At the HSE06 level, Mg5HfO4(BO3)2 in P2/m shows a theoretical direct band gap of 4.00 eV.

At the phonons at Γ and the response to a field (r2SCAN) level, AgInTe2 (silver indium ditelluride) in I-42d (temperature: 600, bands: hse06, carriers: holes, doping: 19) shows a total (electronic + ionic) dielectric constant passed to AMSET of 12.3 and a ħω_po of 19 meV.

According to r2SCAN+rVV10, Ag7Cd3Ga9Te20 (silver cadmium gallium telluride) in R3 has a volume per atom of 29.9 Å³ per atom.

According to r²SCAN, ScW2C3 (scandium tungsten carbide) in P6_3/mmc has a G of 193 GPa and a modulus of elasticity of 479 GPa.

At the r2SCAN+rVV10 level, the (011) surface of KBa3AgHgBi2 in Pmm2 shows a γ_surf of 0.49 J/m2.

According to HSE06, Cd3Sb2O8 in I41/a has a theoretical direct band gap of 2.27 eV.

According to MPB, on r2SCAN with the gap of HSE06, Lu2ScGaO6 in P21/c has a shortest wavelength with anomalous dispersion in a waveguide of 517 nm.

At the r2SCAN+U level, KNaNi2O4 (potassium sodium nickel oxide) in C2/m shows a r2SCAN+U BTE phonon MFP at 50% thermal conductivity accumulation at room temperature of 15.0 nm and a four-phonon contribution to the total scattering rate of heat-carrying phonons at room temperature (BTE, r2SCAN+U) of 8.0 %.

At the phonons alone in PBEsol, with the spins held in order, at 300 K level, ScMnPd2 in P4/mmm (remark: relaxed again into space group Pmmm) shows a phonon-limited electrical resistivity at room temperature of 15.58 μΩ cm and an electronic mean free path ℓ (300 K, phonon scattering only) of 9.8 nm.

According to r²SCAN, CdBaPF in P4/nmm has a net magnetic moment μ of 0.00 Bohr magnetons per atom.

According to r2SCAN+U, Na2NiSnO4 (sodium nickel tin oxide) in C2/m has a volume per atom of 11.2 Å³ per atom.

At the Boltzmann equation in PET-MAD, on a structure that the potential relaxed and DFT didn't level, CaAs2O6 in P-31m (temperature: 300) shows a mean lattice thermal conductivity κL at room temperature (BTE, machine learning potential) of 17.64 W/m·K, a phonon thermal conductivity in the direction of highest conductivity at room temperature from Boltzmann transport calculations with an ML potential of 22.49 W/m·K, a LTC in the most thermally resistive direction at room temperature from the phonon Boltzmann equation with MLIP force constants of 7.94 W/m·K, a κL anisotropy (max/min) at room temperature from the phonon BTE with an ML potential of 2.83, a Tr(κL)/3 of the isotope-pure crystal at room temperature from the phonon Boltzmann equation with an ML interatomic potential of 17.80 W/m·K and a mean frequency-normalised phonon linewidth at room temperature from MLIP-based Boltzmann transport of 0.90 %.